ZrTaN3 (zirconium tantalum nitride) [No. 62], (001) slab, 12.0 Å thick layer | HSE06 | surface energy 2.98 J m⁻²
alpha-elemental boron(10-11) slab, 12.0 Å thick layer | CHGNet 0.3.0 (machine-learned potential) | surface energy 1.09 J m⁻²
ScGaO3 (scandium gallium oxide) [No. 15], (001) slab, 5.3 Å thick layer | MACE-MPA-0 (machine-learned potential) | surface energy 1.19 J m⁻²
intermetallic Ba2Sr2Ca3(001) slab [No. 2], 17.4 Å thick layer | HSE06 (remark: doubtful: it includes the strain energy of another functional's geometry) | surface energy 0.43 J m⁻²
SrMgAu2Ge2 (strontium magnesium gold germanide) [No. 164], (11-20) slab, 8.9 Å thick layer | HSE06 (remark: doubtful: it includes the strain energy of another functional's geometry) | surface energy 0.84 J m⁻²
CaPtH4 [Immm], (100) surface, 7.7 Å film | TM (remark: doubtful: it includes the strain energy of another functional's geometry) | surface energy 0.68 J m⁻²
Mg2Ru2Sn [P4/mbm], (100) surface, 13.2 Å film | PBEsol | surface energy 1.65 J m⁻²
AuAsO4(100) slab [No. 82], 15.1 Å thick layer | HSEsol+SOC (remark: doubtful: it includes the strain energy of another functional's geometry) | surface energy 0.41 J m⁻²